DFT results

[Ir(NH3)(H2O)5]³⁺(aq), octahedral, S = 0
functional: ωB97M-V/SMD//B3LYP-D4 with no outer waters
Ir-NH3 bond order (Wiberg): 0.55
WBI_min(Ir–OH2): 0.31
greatest Ir–O_w Wiberg index among the water ligands: 0.39